BaCd5 (space group P6/mmm) by r2SCAN meta-GGA → r2SCAN square-wire resistivity ρ (w = 8 nm, T = 300 K) 28.7 uOhm cm
LiPtH2 (space group P4/mmm) by r2SCAN meta-GGA → r2SCAN square-wire resistivity ρ (w = 8 nm, T = 300 K) 7.1 uOhm cm
ZrNi2Si2 (space group I4/mmm) by r2SCAN meta-GGA → r2SCAN square-wire resistivity ρ (w = 8 nm, T = 300 K) 16.6 uOhm cm
Sc2TiB4H2 (space group R-3m) by r2SCAN meta-GGA → r2SCAN square-wire resistivity ρ (w = 8 nm, T = 300 K) 31.2 uOhm cm
As3Li2Mg3 (space group I-4m2) by r2SCAN meta-GGA → r2SCAN square-wire resistivity ρ (w = 8 nm, T = 300 K) 106.1 uOhm cm
Ca (space group P63/mmc) by r2SCAN meta-GGA → r2SCAN square-wire resistivity ρ (w = 8 nm, T = 300 K) 20.8 uOhm cm
CdSiY (space group I4/mmm) by r2SCAN meta-GGA → r2SCAN square-wire resistivity ρ (w = 8 nm, T = 300 K) 34.9 uOhm cm
In3Na (space group Pm-3m) by r2SCAN meta-GGA → r2SCAN square-wire resistivity ρ (w = 8 nm, T = 300 K) 21.4 uOhm cm
ReB2-type WB2 (space group P63/mmc) by r2SCAN meta-GGA → r2SCAN square-wire resistivity ρ (w = 8 nm, T = 300 K) 19.2 uOhm cm
ThSnSe (space group P4/nmm) by r2SCAN meta-GGA → r2SCAN square-wire resistivity ρ (w = 8 nm, T = 300 K) 33.6 uOhm cm
Os2Si2Y (space group I4/mmm) by r2SCAN meta-GGA → r2SCAN square-wire resistivity ρ (w = 8 nm, T = 300 K) 23.4 uOhm cm
RbRhP (space group P4/nmm) by r2SCAN meta-GGA → r2SCAN square-wire resistivity ρ (w = 8 nm, T = 300 K) 32.3 uOhm cm
NaNiSb2 (space group P-3m1) by r2SCAN meta-GGA → r2SCAN square-wire resistivity ρ (w = 8 nm, T = 300 K) 29.2 uOhm cm
Li2PPt (space group R-3m) by r2SCAN meta-GGA → r2SCAN square-wire resistivity ρ (w = 8 nm, T = 300 K) 19.9 uOhm cm
CaPtN (space group P42/mmc) by r2SCAN meta-GGA → r2SCAN square-wire resistivity ρ (w = 8 nm, T = 300 K) 5.6 uOhm cm
HSc (space group P4/nmm) by r2SCAN meta-GGA → r2SCAN square-wire resistivity ρ (w = 8 nm, T = 300 K) 43.1 uOhm cm
Al6TaTi (space group P4/mmm) by r2SCAN meta-GGA → r2SCAN square-wire resistivity ρ (w = 8 nm, T = 300 K) 48.0 uOhm cm, charge-carrier thermal conductivity κe (300 K) 46 W m-1 K-1
BBeTa (space group P63/mmc) by r2SCAN meta-GGA → r2SCAN square-wire resistivity ρ (w = 8 nm, T = 300 K) 48.1 uOhm cm
Hf2SnB2 (space group P63/mmc) by r2SCAN meta-GGA → r2SCAN square-wire resistivity ρ (w = 8 nm, T = 300 K) 22.4 uOhm cm
Ho2Ni2BeB6 (space group Cmmm) by r2SCAN meta-GGA → r2SCAN square-wire resistivity ρ (w = 8 nm, T = 300 K) 48.3 uOhm cm
fluorite-type CoSi2 (space group Fm-3m) by r2SCAN meta-GGA → r2SCAN square-wire resistivity ρ (w = 8 nm, T = 300 K) 19.1 uOhm cm
CoMoP2 (space group P63/mmc) by r2SCAN meta-GGA → r2SCAN square-wire resistivity ρ (w = 8 nm, T = 300 K) 31.2 uOhm cm
AlRhTh (space group P-62m) by r2SCAN meta-GGA → r2SCAN square-wire resistivity ρ (w = 8 nm, T = 300 K) 39.8 uOhm cm
NbO (space group Pm-3m) by r2SCAN meta-GGA → r2SCAN square-wire resistivity ρ (w = 8 nm, T = 300 K) 35.1 uOhm cm